DFT results

Crystal & Space group & System & Functional & net magnetization [μ_B/atom] \\
\hline
(1 1 0)-oriented Br$_4$Cl$_2$RuTl$_2$ surface & C2/m & 17.0 Å film & r²SCAN & 0.22 \\